First-principles data

[r2SCAN with semicore states] amorphous InGaZnO4 (cooled at 3 K/ps), Ga atom (bonded to 6 O at 1.88 to 2.26 Å), defect-free, quenched sample 8 (remark: such values missed their lab check; a learned potential made the glass): quadrupole coupling C_Q of ⁷¹Ga = -12.7 MHz